Calculated properties

compound; system; method; remark; result
α-cristobalite SiO2(101) with 4.9 single silanols per nm²; band of the O-H stretch of OH bonded to Si (one mode per cell) at the reacting site after the step O-HfCl3* + tBuOH → O-HfCl2(OtBu)* + HCl (earlier: HfCl4 binds at O-H and loses Cl as HCl), 1.6 nm² cell; DFT (PBEsol); "not checked against measurements; the product may have lower forms"; I_IR per cell (E ⊥ surface) 1.4 km/mol
β-Si₃N₄(0001) with 6.0 NH₂/nm² and 6.0 NH/nm²; "band of the antisymmetric deformation of CH3 bonded to N (mixed with the antisymmetric deformation of CH3 bonded to C; scissor of CH2 bonded to C and N; 5 modes per cell) at the reacting site before the step N-Hf(NH2)(NEtMe)2* + NH3 → N-Hf(NH2)2(NEtMe)* + HNEtMe (earlier: Hf(NEtMe)4 binds at N-H and loses NEtMe as HNEtMe, then NH3 replaces the grafted group's NEtMe with NH2, releasing HNEtMe), 1.5 nm² supercell"; DFT (PBEsol); "not checked against measurements; rough, from few k-points"; sum of the two in-plane components of the infrared intensity per cell 21 km/mol